{"formula": "SiGe9", "sg": "I-4m2", "case": "uniaxial strain ε = +0.8% along [110]", "xc": "r2SCAN0", "computed lowest direct bandgap [eV]": 1.617, "strain energy per atom [meV atom⁻¹]": 0.542, "uniaxial tensile stress (negative in compression) [GPa]": 0.972}
{"formula": "HfFeF6", "sg": "R-3m", "xc": "DFT-PBEsol", "remark": "without LO-TO splitting", "highest Γ-point phonon frequency [cm-1]": 640}
{"formula": "AlFeMnMo", "sg": "P4mm", "case": "+1.2% equibiaxial strain in (100)", "xc": "hybrid DFT (HSE06)", "mean density of states in a window of roughly ±0.2 eV centred on EF [states/eV per atom]": 0.203, "Fermi velocity averaged over the Fermi surface [10⁵ m/s]": 3.963, "strain energy per atom [meV atom⁻¹]": 5.505, "average in-plane stress (tensile positive) [GPa]": 5.727}
{"formula": "HgMn3Se2Te2", "sg": "P3m1", "xc": "DFT (r2SCAN)", "remark": "not the ground state", "cell volume per atom [Å3/atom]": 29.7}
{"formula": "GaPdBa", "sg": "P4/nmm", "xc": "MACE-MPA-0 (machine-learned potential)", "bulk modulus B0 [GPa]": 18}
{"formula": "AlIn2As3", "sg": "Cm", "xc": "rev-vdW-DF2", "computed VBM–CBM gap [eV]": 0.00}
{"formula": "MgS2O6", "sg": "R3", "xc": "rVV10", "formation energy from the elements [eV per atom]": -1.62}
{"formula": "Sn4STe3", "sg": "R-3m", "case": "uniaxial strain ε = +2% along [11-20]", "xc": "DFT-PBEsol", "strain energy per atom [meV atom⁻¹]": 1.931, "uniaxial tensile stress (negative in compression) [GPa]": 1.074}